Simulation summary

Q: What does MS0 give for As substituting for S (site 2 of 5) in Pb8S5Se3 (Pm) (1 in 10) (remark: doubtful: it includes the strain energy of another functional's geometry)?
A: The substitution energy E_sub is 1.56 eV.

Task: estimate the PBEsol result for Zn substituting for In in La3RhAg2In3 (P31m) (1 in 9).
Answer: substitution energy E_sub 0.60 eV